Formula; Symmetry; Case; Method; Nearest-neighbour Mn–O distance, charge state +7 [Å]; Nearest-neighbour Mn–O distance, charge state +3 [Å]; Nearest-neighbour Mn–O distance, charge state +2 [Å]; Nearest-neighbour Mn–O distance, charge state +1 [Å]
tungsten trioxide; P21/c, no. 14; Mn_i defect; DD-RSH-CAM; 1.83; 1.89; 2.17; 2.12